Co<sub>2</sub>CuIn (space group No. 156) by RPBE (remark: doubtful) → spin polarisation in the vicinity of the Fermi level -49.24 %